Calculated properties

When monoclinic CaMgLa4S6 [No. 10] is calculated with GGA-PBEsol, the theoretical band gap is 0.0 eV.

We ran r²SCAN+rVV10 on the (100) surface of ZrMoGe [Pnma] (14.0 Å film) and found that its density of states within about 0.2 eV of the Fermi level is 0.546 states/eV per atom.

When a sheet of CoTeBr [C2/m] (5 layers) is calculated with N12-SX, the ionization potential is 5.3 eV.

When trigonal Be3ZnCd2Se3Te3 [No. 157] is calculated with HSE06 hybrid DFT, the theoretical band gap is 2.3 eV.